First-principles data

* fluorite-type PtSn2, +1.5% (111) biaxial strain: HISS+SOC density of electronic states g(E) within roughly 0.2 eV on either side of the Fermi level 0.279 states/eV per atom, Fermi velocity averaged over the Fermi surface 9.394 10⁵ m/s, elastic strain energy 5.144 meV atom⁻¹, direction-averaged in-plane stress σip (positive for tension) 2.424 GPa